Compound  Space group  Theory  Remark  Formation energy [eV/atom]
In7AlAs8  F-43m  LDA  -  -0.2
SrMgZn2Ge2  P-3m1  SOGGA  -  -0.3
RuPt4  R-3m  r2SCAN  -  0.0
KRuSe$_{2}$  R3m  PBEsol  -  -0.5
La2In2SiGe3  P3m1  MACE-MPA-0 (machine-learned potential)  -  -0.5
Sc3IrGa2AlGe2  Amm2  r2SCAN  -  -0.9
CsNaH$_{2}$I$_{4}$  I422  MS2  doubtful: it includes the strain energy of another functional's geometry  -0.8
Cs$_{2}$AuAs  Cmcm  PBEsol  -  -0.5